With DFT-r2SCAN, we obtain for Ta substituting for Cu at the Σ5 (310)[001] symmetric tilt grain boundary in θ-CuAl2 (substituting for Cu 1.6 Å from the boundary plane, one solute atom per 0.91 nm²) (remark: not checked against measurements; a lower, rearranged form isn't counted) a segregation energy from a substitutional site in bulk CuAl2 (negative if bound) of -0.64 eV.
Calculations on Zn substituting for Al at the coincidence interface of Al-terminated θ-CuAl2(001) with TiN(001) (one solute atom per 0.72 nm², matched at 1:4 surface cells, rotated by 0°, TiN strained by 0.3% and 0.3%) with DFT-r2SCAN (remark: not checked against measurements; an idealized interface, with no sites tried inside the TiN) yield a segregation energy from a substitutional site in bulk CuAl2 (negative if bound) (most stable site) of -0.04 eV.